Task: estimate the r2SCAN result for Fe<sub>53</sub>Bi intermetallic (R32, rhombohedral).
Answer: maximum magnetic moment on an individual atom 2.94 μ_B, μ_0M_s 2.54 T, magnitude of the spin polarisation of the Fermi-level density of states 56 % and E(lowest non-FM order) − E(FM) 42 meV per magnetic atom

Task: estimate the r2SCAN result for Ta<sub>2</sub>W<sub>3</sub>Mo<sub>4</sub> intermetallic (P-3m1, trigonal).
Answer: formation energy per atom -0.13 eV atom⁻¹

Task: estimate the r2SCAN result for Y2CuSe (Cmcm).
Answer: shear modulus 36 GPa and modulus of elasticity 93 GPa

Q: What does r2SCAN give for Mg<sub>2</sub>SnSiP<sub>4</sub> (I-4, tetragonal)?
A: The volume is 22.9 Å3/atom.